First-principles data

Ga2S3 [Imm2] / HSE06 / calculated band gap 2.62 eV [measured: Ga2S3 (Cc): band gap = 2.8 eV]
Mg2TaN3 [Cc] / HSE06 / calculated band gap 2.20 eV
Rb2Li3GaO4 [Ibam] / r2SCAN / calculated band gap 4.39 eV
(HF)(NF3) [P2_1] / HSE06 / calculated band gap 9.03 eV
paratellurite (TeO2) / HSE06 / calculated band gap 4.15 eV [measured: optical gap = 3.5 eV]
α-HfNI / DD-RSH-CAM with spin-orbit coupling / calculated band gap 3.12 eV
Ti4CN3 [R-3m] / r2SCAN / calculated band gap 0.00 eV
CaCl2F8 [P4/mcc] / HSE06 / calculated band gap 5.29 eV
AcOsN3 [Pm-3m] / r²SCAN+rVV10 / calculated band gap 0.00 eV
Hf2SnN MAX phase [P63/mmc] / PBEsol / calculated band gap 0.00 eV
Li2CeBr6 [P-31m] / HSE06 / calculated band gap 2.29 eV
YIn2AsSe3 [P3m1] / HSE06+D3 / calculated band gap 1.33 eV